compound  symmetry  system  functional  remark  result
CrGe3La  P63/mmc  (0001)-plane biaxial strain: -1%  r2SCAN+rVV10  doubtful  energy relative to the unstrained cell 3.175 meV/atom; mean in-plane stress, positive in tension -2.630 GPa
Au3CuSn4  P2/m  (010)-plane biaxial strain: -0.8%  PET-MAD-S 1.6 (machine-learned potential)  -  energy relative to the unstrained cell 1.017 meV/atom; mean in-plane stress, positive in tension -0.905 GPa
GeN8Sn5  F-43m  uniaxial strain ε = +1.5% along [001]  PET-OMat-S (machine-learned potential)  -  energy relative to the unstrained cell 1.618 meV/atom; uniaxial stress, positive in tension 2.710 GPa
CoGeNi3Si3  Pm  (001)-plane biaxial strain: +2.4%  MACE-MPA-0 (machine-learned potential)  -  energy relative to the unstrained cell 10.22 meV/atom; mean in-plane stress, positive in tension 5.281 GPa